Computed values

## hexagonal Ga₂InAu₂ in No. 194, face: (0 0 1)
r2SCAN+rVV10 results
surface energy of the lowest termination of (001): 0.98 J/m²